Calculated properties

Task: estimate the r2SCAN+rVV10 result for a supported Re_2 cluster on bare TiC(100) (lowest-energy isomer identified, without surface reaction) (remark: this method missed its lab check).
Answer: cluster binding energy per atom vs. separated adatoms on the surface (positive = bound) 0.32 eV, energy to remove one atom from the cluster as an isolated adatom 0.63 eV, per-atom energy with the bulk metal as zero 3.01 eV and average binding energy per atom of the supported cluster, free-atom reference (positive = bound) 4.95 eV